We ran HSE on the Al(Y)–Ge(Y) complex in cubic yttria (Ia-3) (charge 0, spin 1/2, on the Y site with 6 O at a mean 2.28 Å and the Y site with 6 O at a mean 2.28 Å, about C1 symmetry, nucleus: Ge with 3 O at 1.82 to 1.89 Å, part of the defect and with the most spin) (remark: this charge is never the stable one; the isotropic part lacks core polarization) and found that its isotropic ⁷³Ge hyperfine constant is -808 MHz and its anisotropic ⁷³Ge hyperfine coupling constant b (A∥ = a + 2b) is -16.9 MHz.

When a single osmium atom on the (0001) face of ruthenium is calculated with r²SCAN+rVV10, the minimum adatom–Ru distance in the ground-state adsorption geometry is 2.34 Å, the height above the topmost atom of the clean surface at the most stable adsorption site is 1.69 Å, the QTAIM (Bader) charge at the minimum-energy site is -0.16 e, the adatom local spin magnetic moment, magnitude, by Hirshfeld analysis at the energetically most favourable site is 0.00 μB and the energy in the hcp hollow less that in the fcc hollow is -0.407 eV.

When La_Ti in the a-HfO2/a-SiO2 stack between TiN(001) contacts with 1.7 excess O per nm² (0.6 Å from the outermost electrode plane at interface 1 (with a-HfO2), site bonded to 5 N and 1 O, 8.6×10¹³ cm⁻²) is calculated with GGA-PBEsol (remark: one site in one model; only its sign was checked against measurements), the change in electron barrier height, ΔΦ_B,n (positive = higher EWF) is -0.07 eV.

When a Cl atom (in BCl2; bonded to B, and to Ga of the surface) of reacted BCl3 (split into BCl2 (on Ga and O) and Cl (on Ga)) on pristine β-Ga2O3(010) (surface coverage 0.73 nm⁻²) is calculated with PBEsol ΔSCF on r²SCAN+rVV10 geometries (remark: not checked against measurements; the surface is metastable, as it has a lower form; other products may be lower), the chemical shift ΔE_b of the chlorine 2p3/2 binding energy relative to chlorine bonded to boron in BCl3 vapour is -1.12 eV.

When Br(O) in monoclinic hafnia (P21/c) (charge +2, spin 1/2, on the O site with 3 Hf at a mean 2.08 Å, about C1 symmetry, nucleus: Br with 2 O at 2.34 to 2.55 Å and 4 Hf at 2.52 to 3.00 Å, part of the defect, 2.34 Å from the atom with the most spin) is calculated with HSE (remark: this charge is never the stable one; the isotropic part lacks core polarization), the principal ⁷⁹Br hyperfine value (smallest in size) is -106 MHz, the principal ⁷⁹Br hyperfine value (middle in size) is -107 MHz and the principal ⁷⁹Br hyperfine value (largest in size) is 794 MHz.

We ran RPBE//r²SCAN+rVV10 on the reaction Zr-O-H* + GaMe3 → Zr-O-GaMe2* + CH4 (next cycle's ligand exchange; following O-H* + ZrCl4 → O-ZrCl3* + HCl and then O-ZrCl3* + H2O → O-ZrCl2(OH)* + HCl and then O-ZrCl2(OH)* + H2O → O-ZrCl(OH)2* + HCl and then O-ZrCl(OH)2* + H2O → O-Zr(OH)3* + HCl; the grafted Zr is bonded to one O and one OH of the surface) on α-cristobalite SiO2(101) at a hydroxyl coverage of 4.9 nm⁻² (one OH per silanol Si) (cell area 1.63 nm²) (remark: r2SCAN+rVV10 missed its lab check on barriers) and found that its activation energy from the adsorbed state is 0.72 eV, its energy of the activated complex with the isolated reactants taken as zero is 0.85 eV, its activation barrier for the reverse reaction, starting from the adsorbed products is 1.50 eV and its effective activation barrier E_eff (maximum height of any state above any preceding state, desorption included) is 0.85 eV.

When interstitial F in a stack of amorphous SiO2 between TaN(001) electrodes with 4.0 more O per nm² (1.7 Å from the electrode's outer plane at interface 1, 8.0×10¹³ per cm²) is calculated with LAK (remark: one site in one model; only its sign was checked against measurements), the change in electron barrier height, ΔΦ_B,n (positive = higher EWF) is 0.27 eV.

We ran r²SCAN on HSE06 geometries on the Bi(Ge)–V(Ge) complex in germanium (at the measured lattice, charge 0, spin 1/2, about Cs symmetry, nucleus: Ge with 4 Ge at 2.45 to 2.48 Å, 2.48 Å from the atom with the most spin, mean of 2 alike) (remark: probably depends on the cell's size; sensitive to the k-mesh; rough, as it's sensitive to the k-mesh; the isotropic part lacks core polarization) and found that its isotropic ⁷³Ge hyperfine constant is -7.45 MHz and its anisotropic ⁷³Ge hyperfine coupling constant b (A∥ = a + 2b) is -2.55 MHz.

When the Ge(Ga)–N(i) complex in gallium nitride (lowest-energy configuration for each charge state) is calculated with HSE (remark: not checked against measurements), the trace of the relaxation volume tensor for q = +1, E_F at the VBM is 11.4 Å3, the relaxation volume at charge +1, Fermi level at the bottom of the conduction band is 17.5 Å3, the dE_f/dε_∥ ((001) biaxial strain, tension positive, charge state +1, E_F = E_VBM) is -229 meV/%, the rate of change of the formation energy with uniaxial-stress tensile strain along [100], q = +1, Fermi energy at the valence band edge, lowest value over orientations is -135 meV/% and the upper limit over orientations of the formation energy vs. tensile strain slope, uniaxial stress along [100], charge +1, Fermi energy at the valence band edge is -21 meV/%.

When an extra Ru atom in amorphous CaMgSi2O6 (charge +1, Fermi level at mid-gap, mean over cells' lowest sites) is calculated with r²SCAN+rVV10 on r²SCAN geometries (remark: not checked against measurements; a learned potential made the glass), the dissolution energy relative to bulk Ru is 3.51 eV and the solution energy relative to a free Ru atom is -3.16 eV.

We ran G0W0@ωB97X-D3(BJ)//ωB97X-D3(BJ) on gaseous iPrCpH (name: 1-isopropylcyclopentadiene) (remark: not checked against measurements) and found that its binding energy of occupied level 16, counted from the highest, with levels of like energy grouped is 22.3 eV, its binding energy of occupied level 17, counted from the highest, with levels of like energy grouped is 22.3 eV, its binding energy of occupied level 18, counted from the highest, with levels of like energy grouped is 25.1 eV and its binding energy of occupied level 19, counted from the highest, with levels of like energy grouped is 26.5 eV.

We ran harmonic transition-state theory on rev-vdW-DF2 on the reaction CCHCHCHC* → CCHCHCC* + H* on Al/Ir-terminated IrAl(110) precovered with 15.6 Al per nm² (1.02 nm² cell) (remark: this method missed its lab check on clean surfaces' barriers; the surface itself rearranges) and found that its 200 °C forward rate constant, log10(k/s⁻¹) is -6.0, its 300 °C forward rate constant, log10(k/s⁻¹) is -2.7, its 400 °C forward rate constant, log10(k/s⁻¹) is -0.3 and its log10 of the backward rate constant in site⁻¹ s⁻¹ at 300 °C and unit coverages is 2.8.

When the aqueous cleavage of the Si-Br bond of Si(SiH3)3-Br (a cluster model of silicon after a halogen's etch) by HF2⁻ (no further explicit waters, etchant at 1 mol/L, associative path) is calculated with PBE0-D3(BJ)/SMD//B3LYP-D4 (remark: this method missed its lab check; with so few waters the separated reactants lie too high, so the etchant seems too reactive), the free energy of the adduct intermediate relative to the isolated reactants at 25 °C is -17.7 kJ mol⁻¹ and the ΔG of the product complex vs. separated reactants (25 °C) is -30.1 kJ mol⁻¹.

When Zn solute in the Σ19 (331)/[1-10] symmetrical tilt grain boundary of fcc Cu (solute swapped for a Cu atom 2.3 Å from the plane of the boundary, one per 1.11 nm² of boundary area) is calculated with r²SCAN (remark: this method missed its lab check), the segregation energy from substitutional solution in bulk copper (negative when the solute is bound) is -0.08 eV.

When a C atom (bonded to H and 2 C; one of 3 alike) of intact adsorbed pyridine on AlN(0001) with a 3:4 ratio of adsorbed F to top-layer Al (surface coverage 1.00 nm⁻²) is calculated with r²SCAN ΔSCF on r²SCAN+rVV10 geometries (remark: not checked against measurements; the slab has an unscreened polarization field; a bond of the surface opens), the C 1s core-level shift with respect to C with H and 2 C neighbors in free pyridine, mean over 3 such atoms is -0.04 eV, the initial-state part of the C 1s shift (relative to C bonded to H and 2 C in gaseous pyridine, a mean over 3 such atoms) is 1.09 eV and the final-state (screening) part of the C 1s shift (relative to C bonded to H and 2 C in gaseous pyridine, a mean over 3 such atoms) is -1.13 eV.

We ran RPBE//rev-vdW-DF2 on Cl transfer to the surface (SiCl4* → SiCl3* + Cl*) on the Si-terminated NiSi2(111) slab with a preadsorbed Ni layer of 15.6 atoms nm⁻² (supercell area of 1.15 nm²) (remark: DFT didn't follow the whole path; the reactant is unbound in this method, so this means little) and found that its forward barrier E_a,fwd, referenced to the adsorbed reactant is 0.26 eV.

When Cu-site Ge in amorphous Cu50Ta50 (averaged over sites) is calculated with RPBE on r²SCAN geometries (remark: not checked against measurements; a learned potential made the glass; only 2 sites gave a value), the substitutional defect formation energy (bulk Ge and bulk Cu reservoirs) is -0.59 eV.

We ran r²SCAN with semicore states on a Ga atom (bonded to 4 O at 1.84 to 1.86 Å) in amorphous Ga-Zn oxide (Ga:Zn = 5:1) (defect-free, quenched sample 6) (remark: such values missed their lab check; a learned potential made the glass) and found that its ⁷¹Ga quadrupolar coupling constant C_Q is 18.1 MHz.

When surface Al(C2H5)3 splitting into Al(C2H5)2 and C2H5, all adsorbed, on Al/Sc-terminated Al3Sc(111) precovered with 3.4 N(CH3)2 per nm² (supercell area of 1.16 nm²) is calculated with rev-vdW-DF2 (remark: this method missed its lab check on clean surfaces' barriers; the layer rearranges into a higher form than its reference, and a lower one may exist; it binds differently on the clean surface), the difference in gas-referenced transition-state energy between the covered and clean surfaces (covered − clean) is 1.45 eV.

We ran RPBE//r²SCAN+rVV10 on the reaction HF(g) → F(surface) + 1/2 H2(g) on initially bare HfN(100), after adsorbing 2.5 F per nm² (0.81 nm² cell) (remark: not checked against measurements) and found that its average ΔE of reaction over the coverage range from zero to the present coverage is -2.27 eV.

When the S(As)–V(Ga) complex in gallium arsenide (charge -1, spin 1/2, about Cs symmetry, nucleus: As with 4 Ga at 2.45 to 2.50 Å, 4.17 Å from the atom with the most spin, mean of 2 alike) is calculated with HSE, the ⁷⁵As nuclear quadrupole coupling constant is 15.5 MHz, the EFG asymmetry (V_xx − V_yy)/V_zz is 0.67, the local spin population from Voronoi analysis is 0.041 electrons, the s-projected spin magnetization within the atom's PAW sphere is 0.001 electrons and the p-projected spin magnetization within the atom's PAW sphere is 0.024 electrons.

We ran HSE06 on r²SCAN+rVV10 geometries on vacancy-compensated Ba-doped Pca2₁ HfO2, Ba on 6.25% of cation sites and vacancies on 3.12% of O sites (epitaxial constraint: polar phase (001), biaxial strain -2%, orientation of lowest energy for this phase, 1 SQS, Hf30Ba2O62) (remark: not checked against measurements) and found that its energy referenced to the polar Pca21 film is -32.2 meV per formula unit.

We ran r²SCAN on an O atom (of a hydroxyl; neighbours Zn at 2.05 Å (which has 5 O), Zn at 2.09 Å (5 O), In at 2.27 Å (6 O); H at 1.014 Å; 1.01 Å from the defect) at interstitial H (charge -1; as a hydroxyl; nearest metals Zn at 2.2 Å, In at 2.4 Å, In at 2.6 Å, Zn at 2.7 Å and Zn at 2.8 Å) in a-InGaZnO (In:Ga:Zn = 2:1:3) (remark: not checked against measurements; a learned potential made the glass; it may ionize in a larger cell; metals trap two of the electrons, and in HSE06 such forms are almost never as stable as charge +1; without the cell's charged background, about 0.2 eV higher per unit of positive charge; with the core hole its sign may differ) and found that its O 1s BE shift (initial state only) vs. mean O BE of the defect-free film is 0.44 eV and its ΔE_B(O 1s, initial state) with respect to the same site in the defect-free cell is 0.63 eV.

When GeTe (R3m) (polar rhombohedral structure, in tension along [10-11], other stresses relaxed) is calculated with r²SCAN (remark: on a k-mesh that may miss the band edges), the calculated band gap at 12.5% tensile strain is 0.44 eV, the calculated band gap at 13.8% tensile strain is 0.35 eV, the calculated band gap at 15% tensile strain is 0.28 eV and the calculated band gap at 17.5% tensile strain is 0.11 eV.

When the reaction B(CH3)3(g) → B(CH3)2* + CH3* (dissociative adsorption) at two neighbouring top atoms (bare C and bare C) on otherwise H-covered diamond(111) (0.88 nm² cell) is calculated with RPBE//r²SCAN+rVV10 (remark: r2SCAN+rVV10 missed its lab check on barriers; a spin crossing wasn't calculated), the activation energy from the adsorbed state is 0.48 eV, the E_a,rev is 2.00 eV and the overall barrier height, largest energy difference between any state and a later, higher one is 1.24 eV.

When the Al(Si)–Au(Si) complex in silicon (charge 0, spin 1, about C3v symmetry, nucleus: Si with 4 Si at 2.35 to 2.36 Å, 7.73 Å from the atom with the most spin, mean of 6 alike) is calculated with HSE (remark: the ground state is unsure), the local spin population from Voronoi analysis is 0.013 electrons, the s-projected spin magnetization within the atom's PAW sphere is 0.001 electrons, the p-projected spin magnetization within the atom's PAW sphere is 0.005 electrons and the N_d↑ − N_d↓ in the atom's PAW sphere is 0.001 electrons.

When the reaction Si-O + CH3OH → Si-OCH3 + H-O of one molecule with one Si-O bond in glassy Zn2SiO4 (for one 1.58 Å Si–O bond chosen for a low-energy transition state, attacked Si bonded to 4 O, leaving O bonded to 1 Si and 1 Zn with a bond angle of 136°) is calculated with r²SCAN+rVV10 (remark: a learned potential made the glass; other bonds change too; the attacked bond doesn't fully break; counted from a lower form of the glass), the ZPE correction to ΔE_rxn (relative to the separated gas molecule and glass) is 0.08 eV.

When an excess Sb atom dissolved in P-doped SiO2 glass with P:Si of 1:8 (E_F − E_VBM = E_g/2) is calculated with DD-PBE0 on r²SCAN geometries (remark: not checked against measurements; the glass is a bond-switching model), the ground-state charge state is 1 e.

We ran HSE on V_Si close to the interface between pseudomorphic Ge and Si(001) (d = 0.7 Å into Si from interface 1, site coordinated by 2 Ge and 2 Si atoms) (remark: one site in one model) and found that its total spin magnetic moment (q = -2) is 2 μB, its minimum Ge–Ge distance across the vacancy (q = -2) is 2.96 Å and its max. Hirshfeld spin per atom (Si, q = -2) is 0.22 μB.

We ran r²SCAN on HSE06 geometries on the B(C)–P(Si) complex in 4H-silicon carbide (P63mc) (4H polytype, charge +1, spin 1/2, on the quasi-cubic site of C and the quasi-cubic site of Si, about C1 symmetry, nucleus: Si with 3 C at 1.87 to 1.91 Å and 1 B at 2.00 Å, 2.0 Å from the atom with the most spin) and found that its local spin population from Voronoi analysis is 0.047 electrons.

When an ordered monolayer of the sulfonic acid C6H6O3S (R-SO3H → RSO3* + H*, R = phenyl, H* on a surface anion) on bare monoclinic ZrO2(-111) (4.51 molecules per nm², 2 per cell) is calculated with optB88-vdW on rev-vdW-DF2 geometries (remark: not checked against measurements), the reaction energy per molecule relative to the uncoated surface and gas-phase molecules (negative = favorable) is -2.75 eV.

When the reaction of SiCl(CH3)3 with HBr to form SiBr(CH3)3 and HCl in the gas phase is calculated with ωB97X-D3(BJ), the length of the reacting Si–Cl bond in the first reactant is 2.08 Å, the Mayer bond index for the Si-Cl bond that reacts in the first reactant is 1.09, the Hirshfeld charge of Si in the first reactant is 0.39 e, the length of the reacting H–Br bond in the second reactant is 1.42 Å and the Mayer bond index for the H-Br bond that reacts in the second reactant is 0.99.